| Formula | Space group | System | Functional | Remark | Calculated energy band gap [eV] | measured |
|---|---|---|---|---|---|---|
| Cd5OSe4 | I-4m2, no. 119 | - | RS-DDH | - | 1.21 | - |
| LaTlSeTe | R3m, no. 160 | - | r2SCAN meta-GGA | - | 1.69 | - |
| ordered Cs0.5K0.5Na0.75Li0.25Te | Fmm2, no. 42 | - | HSE06 hybrid DFT | - | 2.74 | - |
| LiScSTe | Cc, no. 9 | - | r2SCAN0 | - | 3.35 | - |
| Ga3AlNSb3 | Pm, no. 6 | - | r2SCAN meta-GGA | - | 0.00 | - |
| BeZnSe2 | P-4m2, no. 115 | - | r2SCAN meta-GGA | - | 3.02 | - |
| NbCu2 | I4/mmm | on the lattice of NbNi2 | HSEsol | - | 0.00 | - |
| K2NiF4-type Ca2SiO4 | I4/mmm, no. 139 | +1.6% uniaxial strain along [110] | r2SCAN+D4 | - | 4.96 | - |
| CsIn2ClBr2 | I4/mmm | - | HSE06 hybrid DFT | - | 2.81 | - |
| AuGaSe2 | P4_2/m, no. 84 | - | mTASK | - | 3.28 | - |
| Sr2HfPtO6 | C2/m | -1.5% biaxial strain in the (001) plane | SOGGA11-X | - | 5.86 | - |
| zincblende CdTe | - | -1% biaxial strain in the (111) plane | WC | - | 0.64 | unstrained CdTe (cubic, F-43m): band gap = 1.44 eV (direct) |
| ScIn2N3 | Cmc2_1, no. 36 | on the lattice of ScGa2N3 | DFT-LDA | - | 1.51 | - |
| BaCuIn3 | Pm-3m, no. 221 | - | PBEsol+SOC | - | 0.00 | - |
| K2Pb2S3 | C2/m, no. 12 | - | HSE06 hybrid DFT | - | 1.89 | - |
| La2Cu3Ge | Pmm2, no. 25 | on the lattice of La2Zn3Ge | HSE06 hybrid DFT | - | 0.00 | - |
| CaCdBi2S4Br2 | C2/m, no. 12 | - | HSE06 hybrid DFT | - | 2.65 | - |
| B2PBi | R3m, no. 160 | on the lattice of B2PSb | DFT-LDA | - | 0.00 | - |
| In5GaAs2Sb4 | Cm, no. 8 | - | optB88-vdW | - | 0.00 | - |
| HfNbC2 | R-3m, no. 166 | +3% biaxial strain in the (11-20) plane, other dimensions held | HSE06 hybrid DFT | - | 0.00 | - |
| ordered Sr0.5Ca0.5O | I4_1/amd, no. 141 | +3% uniaxial strain along [110], other dimensions held | HSE06 hybrid DFT | - | 4.95 | - |
| Rb3K2AgSb2 | R-3m | - | HSE06 hybrid DFT | - | 1.29 | - |
| YSc2Al2N5 | I4/mmm, no. 139 | - | DFT-LDA | - | 0.00 | - |
| ordered Mg0.5Zn0.5O | Cmmm, no. 65 | -0.75% biaxial strain in the (001) plane | WC | - | 1.97 | Mg0.5Zn0.5O (alloy): band gap = 4.5 eV (film) |
| ordered Mg0.25Cd0.75S0.5Se0.5 | R3m, no. 160 | +2% biaxial strain in the (0001) plane, other dimensions held | DSH | - | 1.29 | - |
| Hf4VRu | P4/mmm, no. 123 | - | HSE12s | not the ground state | 0.00 | - |
| PtAu3 | C2/m, no. 12 | - | SG4 | - | 0.00 | - |
| Be3CdTe4 | P-43m | on the lattice of Be3ZnTe4 | WC | - | 1.76 | - |
| HfZr2 | P-62m, no. 189 | - | HISS | - | 0.00 | HfZr2 (phase not stated): band gap = 0 eV (a metal, no gap) |
| PtPO2F6 | Cmmm | - | HSE06+D3(BJ) | doubtful | 1.31 | - |
| SmOsGe3 | I4mm, no. 107 | on the lattice of LaOsGe3 | HSE06 hybrid DFT | - | 0.00 | - |
| Pd4Au | Immm, no. 71 | +1.5% biaxial strain in the (010) plane, other dimensions held | HSE06 hybrid DFT | - | 0.00 | - |